[PET-OMat-S (machine-learned potential)] CuSrP (No. 187): elastic modulus C44 = 34.96 GPa, Voigt-Reuss-Hill Poisson ratio ν_VRH = 0.194, polycrystalline longitudinal sound velocity = 5.143 km/s, transverse elastic wave velocity in the polycrystal = 3.168 km/s, elastic-constant Debye temperature TD = 377.1 K
[SevenNet-0 (machine-learned potential)] FePtNi2 (I-4m2): elastic modulus C44 = 61.41 GPa, Voigt-Reuss-Hill Poisson ratio ν_VRH = 0.400, polycrystalline longitudinal sound velocity = 4.117 km/s, transverse elastic wave velocity in the polycrystal = 1.683 km/s, elastic-constant Debye temperature TD = 244.4 K